DFT results

GeSi13C2 (Cm) was studied in SCAN, where its DOS near EF (about ±0.4 eV) equals 0.082 states/eV per atom.
CaPtSi (010) (Pnma, no. 62) (film thickness 8.7 Å) was studied in r²SCAN-L, where its theoretical Eg equals 0.0 eV.
The (100) surface of MnFeCoNi (I-4m2) (5.2 Å film) was studied in PBEsol, where its magnetic moment per atom equals 2.1 μ_B/atom.
Within GFN1-xTB (tight binding), a neutral tin vacancy (next to 2 Ge and 2 Si) in ordered Sn₀.₁₂₅Ge₀.₇₅Si₀.₁₂₅ (Cm, no. 8) (32-atom supercell) is found to have a DOS near EF (about ±0.4 eV) of 0.250 states/eV per atom.
Within HSE06, Sr₂Pt₃Zn₆ (101̄0) (P6̄2m, no. 189) (film thickness 6.7 Å) is found to have a WF of 3.1 eV.
Within HSE06, a neutral titanium vacancy (next to 4 Mo, 4 Ni and 6 Ti) in Ti₃MoNi₂ (P4/mmm, no. 123) (24-atom cell, μi = μi(pure element)) (remark: doubtful: it includes the strain energy of another functional's geometry) is found to have a defect formation energy of 3.0 eV.
Within HSE06, ordered AlP₀.₅As₀.₅ (I4̄2d, no. 122) is found to have a mean atomic volume of 22 Å³ per atom.
Within HSE12s, Y₅Cu₄Ga (110) (P4/mmm, no. 123) (film thickness 4.9 Å) is found to have a theoretical Eg of 0.0 eV.
Within SCAN+rVV10, magnesium tetraboride (001) (Pnma, no. 62) (film thickness 7.4 Å) is found to have an electron affinity (EA) of 3.7 eV.
Within HSE06, Zr substituting for Hf in HfNb3V2N6 (P3m1) (1 in 4) is found to have a DOS near EF (about ±0.4 eV) of 0.200 states/eV per atom.
Within r2SCAN, a neutral tellurium vacancy in Ca₂TeO₅ (C2/c, no. 15) (32-atom supercell) is found to have a theoretical largest spacing between adjacent energy levels near the Fermi level of 1.133 eV and a theoretical HOMO-LUMO energy gap ΔEHL of 1.133 eV.
Within r2SCAN, Sr₃Al₂Sn₄ (C2/m, no. 12) is found to have a shortest interatomic distance d_min of 2.736 Å.
Within r2SCAN, NiIn₃ (P4₂/mnm, no. 136) is found to have a lowest optical phonon frequency at Γ (imaginary shown as negative) of 20.79 cm^-1.
Tungsten on the niobium site in Nb₄BSi (P4/mcc, no. 124) (1 out of 16) was studied in r2SCAN (remark: doubtful: the cells may differ in a second way, such as a distortion that only some of them made, so their differences needn't come from the stated change), where its substitution energy E_sub equals 0.4 eV.
Sodium on the bismuth site in trirutile-type MgBi₂O₆ (1 out of 8) was studied in PBEsol, where its total spin moment ms of the cell equals 3.983 μB and its maximum spin magnetic moment on a single atom equals 0.669 μB.
LaTaN₂O (010) (Pbcm, no. 57) (film thickness 8.4 Å) was studied in SevenNet-l3i5 (machine-learned potential), where its surface energy per unit area equals 1.2 J m⁻².
ordered Sr₀.₅Ca₀.₅Te₂ (100) (P4/nbm, no. 125) (film thickness 10.3 Å) was studied in r2SCAN, where its electron affinity (EA) equals 3.8 eV.
AuInSn (F-43m) was studied in PET-OMat-S (machine-learned potential), where its formation enthalpy equals -0.2 eV/atom.
Within r2SCAN, ordered W₀.₂₅Mo₀.₇₅Ru (112̄0) (P6̄m2, no. 187) (film thickness 4.1 Å) is found to have a DOS near EF (about ±0.2 eV) of 1.101 states/eV per atom.
Within r2SCAN, the (010) surface of Si2GeN4 (P21/m) (4.4 Å film) is found to have an average nearest-neighbor distance of 1.691 Å, a film thickness measured between the outermost atomic centers of 3.635 Å and a shortest interatomic distance d_min of 1.605 Å.
Within r2SCAN, a neutral oxygen interstitial in BaRuPtO₆ (P312, no. 149) (27-atom supercell) is found to have a DOS near EF (about ±0.4 eV) of 0.312 states/eV per atom, a spin polarisation in the vicinity of the Fermi level of 75.76 %, a total spin moment ms of the cell of 6 μB and a maximum spin magnetic moment on a single atom of 1.450 μB.
UFeSi (Pnma) was studied in PBEsol, where its DOS near EF (about ±0.4 eV) equals 1.558 states/eV per atom.
Tin on the aluminum site in Y₃CuAl₃Si₂ (P31m, no. 157) (1 out of 9) was studied in r2SCAN, where its DOS near EF (about ±0.4 eV) equals 0.363 states/eV per atom.
ordered Cd₀.₂₅Zn₀.₇₅Se₀.₅Te₀.₅ (R3m, no. 160) was studied in PET-OMat-S (machine-learned potential), where its bulk modulus B equals 44 GPa.
Within HSE12s, ZnAlAsSe (112̄0) (R3m, no. 160) (film thickness 4.0 Å) is found to have a theoretical Eg of 3.3 eV.
PtCu (001) (I4₁/amd, no. 141) (film thickness 15.2 Å) was studied in r2SCAN, where its average nearest-neighbor distance equals 2.658 Å, its film thickness measured between the outermost atomic centers equals 13.29 Å and its shortest interatomic distance d_min equals 2.646 Å.
Within SevenNet-0 (machine-learned potential), a neutral Al-on-Co antisite in CoAl3 (P42/mnm) (32-atom cell, Al-rich) is found to have a defect formation energy of 0.1 eV.
Within r²SCAN+D3(BJ), LaAuSn (110) (F4̄3m, no. 216) (film thickness 9.7 Å) (remark: doubtful: the gap is so narrow that the bands may be crossed or inverted) is found to have a theoretical direct gap Eg,dir of 0.240 eV.
RhNbO₄ (001) (P2/c, no. 13) (film thickness 12.8 Å) was studied in r²SCAN+D3(BJ), where its E_vac − E_VBM equals 6.1 eV.
A neutral tantalum vacancy (site 1 of 2) in HfTa₂NbC₄ (Pmm2, no. 25) (32-atom cell, μi = μi(pure element)) was studied in PET-MAD-S 1.6 (machine-learned potential), where its defect formation energy equals 5.3 eV.
Within PBEsol, bismuth on the manganese site in MnIn₂S₂Se₂ (Cm, no. 8) (1 out of 4) is found to have a substitution energy E_sub of 0.9 eV.
A neutral Li interstitial in NaAgCl6 (P-1) (32-atom cell) was studied in PBEsol (remark: doubtful), where its total spin moment ms of the cell equals 0.000 μB and its maximum spin magnetic moment on a single atom equals 0.000 μB.